DFT-PBEsol gives Y4SiGeS2 (Cmmm, no. 65) a near-Fermi-level density of states (DOS, window half-width ≈ 0.2 eV) of 0.188 states/eV per atom.
DFT-PBEsol gives ZrTaW2C4 (C2/m) (at 1.5 GPa) a near-Fermi-level density of states (DOS, window half-width ≈ 0.2 eV) of 0.243 states/eV per atom.
PET-OMat-S (machine-learned potential) predicts that Ti4InN2S (P-6m2) has a bulk modulus K of 144 GPa.
DFT-r2SCAN predicts that Ba2SrLu4O9 (R32, no. 155) (at 10 GPa) has a V/N of 14.9 A^3/atom.
DFT-PBEsol predicts that Y2Cu2In (P4/mbm) has a near-Fermi-level density of states (DOS, window half-width ≈ 0.2 eV) of 0.779 states/eV per atom.
DFT-r2SCAN predicts that Mg2Y3 (P4/mmm) (at 1.5 GPa) (remark: doubtful) has a real part of the complex refractive index at 193 nm of 1.330.
DFT-r2SCAN gives PdNi5Te6Se2 (R3m, no. 160) (+2% biaxial strain in the (0001) plane) a unit-cell parameter a of 7.578 Å, a length of lattice vector c of 18.24 Å, a density ρ of 7.268 g cm⁻³, an average nearest-neighbour interatomic distance of 2.480 Å, a min. Ni–1NN distance of 2.335 Å and a distance from nickel to the furthest atom in its first coordination sphere of 2.601 Å.
MACE-MPA-0 (machine-learned potential) gives HfScAl (P63/mmc, no. 194) a ΔE_f of -0.24 eV/atom.
DFT-r2SCAN gives Ga4Si2TeSe (I-4, no. 82) (at 1 GPa) a calculated lowest direct band-gap energy E_dir of 1.111 eV.
DFT-r2SCAN gives Zn3In2Se6 (R3, no. 146) a V/N of 25.7 A^3/atom.
DFT-PBEsol predicts that NdAuAl (P-62m, no. 189) (remark: doubtful: the run may have ended in a false, metastable or unconverged electronic or spin state) has a total magnetic moment per atom of 1.16 Bohr magnetons per atom.
TPSS predicts that YGaSe3 (Pnma, no. 62) (remark: doubtful: it includes the strain energy of another functional's geometry) has a ΔE_f of -1.20 eV/atom.
HSE06+D3(BJ) predicts that CuBi (Pmma, no. 51) has a near-Fermi-level density of states (DOS, window half-width ≈ 0.2 eV) of 0.239 states/eV per atom.
DFT-PBEsol gives Rh5Cu3 (Cmmm, no. 65) a ΔE_f of 0.12 eV/atom.
DFT-r2SCAN gives Ti5Cu6Al (Immm, no. 71) (+1.6% biaxial strain in the (010) plane, other dimensions held) a near-Fermi-level density of states (DOS, window half-width ≈ 0.4 eV) of 0.686 states/eV per atom, a near-E_F spin polarization of 16.38 %, a largest on-site spin moment of 0.988 Bohr magnetons, an elastic strain energy of 6.313 meV atom⁻¹ and a mean in-plane stress σ_∥ (positive = tensile) of 4.334 GPa.
r2SCAN+D3(BJ) predicts that NaInAs (C2/m, no. 12) (remark: doubtful: the gap is so narrow that the bands may be crossed or inverted) has a calculated lowest direct band-gap energy E_dir of 0.641 eV.